Computed values

According to r2SCAN+rVV10, trigonal Pt3SSe2Te3 in #156 (under uniaxial strain of +1% in the [1-100] direction) has an electronic DOS in a window of about ±0.2 eV centered on the Fermi energy of 0.291 states/eV per atom.